First-principles data

| Formula | System | Theory | Remark | Result |
|---|---|---|---|---|
| ligand-exchange pathway from WO2Cl2 + AlH(CH3)2 to WH(O)2Cl + Al(CH3)2Cl in the gas phase | - | ωB97M-V//ωB97X-D3(BJ) | not checked against measurements | transition-state enthalpy at 298 K (relative to the separated reactants, singlet path, step 2 of 2) -79.3 kJ/mol |
| CrO2Cl2 + BCl3 → CrO(BCl2O)Cl3 (addition, gas phase) | - | PW6B95-D3(BJ)//ωB97X-D3(BJ) | not checked against measurements; part of the path wasn't followed, so the barrier may be higher | transition-state enthalpy at 298 K (relative to the separated reactants, singlet path, step 1 of 2) 49.7 kJ/mol |
| gas-phase protolysis Pt(CH3)2CpCl + HCl → Pt(CH3)CpCl2 + CH4 | - | PW6B95-D3(BJ)//ωB97X-D3(BJ) | the same calculation in ωB97M-V missed its lab check on activation energies | transition-state enthalpy at 298 K (relative to the separated reactants, singlet path, step 1 of 2) 127.2 kJ/mol |
| gas-phase ligand exchange Ni(EtCp)2 + Al(CH3)3 → Ni(EtCp)(CH3) + Al(EtCp)(CH3)2 | - | ωB97M-V//ωB97X-D3(BJ) | not checked against measurements | transition-state enthalpy at 298 K (relative to the separated reactants, triplet path, step 1 of 2) 27.7 kJ/mol |
| oxidative addition Rh(CH2CHCH2)(CO)(g) + H2S(g) → RhH(CH2CHCH2)(SH)(CO)(g) | - | CCSD(T)//ωB97X-D3(BJ) | the same calculation in ωB97M-V missed its lab check on activation energies; part of the path wasn't followed, so the barrier may be higher; its basis overbinds saddles with such heavy atoms, so the barrier is probably too low | transition-state enthalpy at 298 K (relative to the separated reactants, singlet path) -91.9 kJ/mol |
| the gas-phase ligand exchange Ru(CH2CHCH2)2(cod) + Al(CH3)3 → Ru(CH2CHCH2)(CH3)(cod) + Al(CH2CHCH2)(CH3)2 | cod: 1,5-cyclooctadiene | PW6B95-D3(BJ)//ωB97X-D3(BJ) | not checked against measurements; part of the path wasn't followed, so the barrier may be higher | transition-state enthalpy at 298 K (relative to the separated reactants, singlet path, step 1 of 2) 92.0 kJ/mol |
| homogeneous gas-phase silylation step W(CH3)6 + Si2H6 → W(SiH3)(CH3)5 + SiH3CH3 | - | ωB97M-V//ωB97X-D3(BJ) | not checked against measurements; part of the path wasn't followed, so the barrier may be higher | transition-state enthalpy at 298 K (relative to the separated reactants, singlet path) 115.3 kJ/mol |
| ligand-exchange pathway from HfF4 + BBr3 to HfBrF3 + BBr2F in the gas phase | - | ωB97M-V//ωB97X-D3(BJ) | not checked against measurements; part of the path wasn't followed, so the barrier may be higher | transition-state enthalpy at 298 K (relative to the separated reactants, singlet path) -12.9 kJ/mol |
| gas-phase reaction Hf(CH3)2Cp2 + HOSiH2OSiH2OH → Hf(OSiH2OSiH2OH)(CH3)2Cp + CpH | path: direct proton transfer from the second OH; second reactant: a molecular model of a pair of neighbouring silanols; surface modeled: silica | PW6B95-D3(BJ)//ωB97X-D3(BJ) | not checked against measurements; part of the path wasn't followed, so the barrier may be higher | transition-state enthalpy at 298 K (relative to the separated reactants, singlet path, step 1 of 2) 45.6 kJ/mol |
| the gas-phase ligand exchange In(CH3)3 + TiCl4 → In(CH3)2Cl + Ti(CH3)Cl3 | - | PBE0-D3(BJ)//ωB97X-D3(BJ) | not checked against measurements; part of the path wasn't followed, so the barrier may be higher | transition-state enthalpy at 298 K (relative to the separated reactants, singlet path) 0.7 kJ/mol |
| the gas-phase ligand exchange WOF4 + BCl3 → WOClF3 + BCl2F | - | ωB97M-V//ωB97X-D3(BJ) | not checked against measurements | transition-state enthalpy at 298 K (relative to the separated reactants, singlet path, step 1 of 2) -1.9 kJ/mol |
| ligand-exchange pathway from BBr3 + AlI3 to BBr2I + AlBrI2 in the gas phase | - | ωB97M-V//ωB97X-D3(BJ) | not checked against measurements | transition-state enthalpy at 298 K (relative to the separated reactants, singlet path, step 1 of 2) -18.9 kJ/mol |
| the gas-phase insertion MoO2Br2 + SiHCl → MoO2(SiHBrCl)Br | - | r2SCAN-D4//ωB97X-D3(BJ) | the same calculation in ωB97M-V missed its lab check on activation energies | transition-state enthalpy at 298 K (relative to the separated reactants, singlet path, step 2 of 2) -157.9 kJ/mol |
| protolytic elimination of HF from RhF6 + HCOOH to form Rh(HCOO)F5 in the gas phase | - | PW6B95-D3(BJ)//ωB97X-D3(BJ) | the same calculation in ωB97M-V missed its lab check on activation energies | transition-state enthalpy at 298 K (relative to the separated reactants, quartet path, step 3 of 3) 2.1 kJ/mol |
| gas-phase oxidative addition Rh(hfac)(CO) + HCl → RhH(hfac)Cl(CO) | hfac: hexafluoroacetylacetonate | PBE0-D3(BJ)//ωB97X-D3(BJ) | the same calculation in ωB97M-V missed its lab check on activation energies | transition-state enthalpy at 298 K (relative to the separated reactants, singlet path, step 2 of 2) -82.1 kJ/mol |